First-principles data

With B3LYP-D4/C-PCM with no outer waters, we obtain for [Fe(NH<sub>3</sub>)<sub>5</sub>(H<sub>2</sub>O)]2+ in water (high-spin octahedral, S = 2) a shortest bond length from Fe to ammonia of 2.217 Å, a longest bond length from Fe to ammonia of 2.229 Å and a d(Fe–OH2) of 2.297 Å.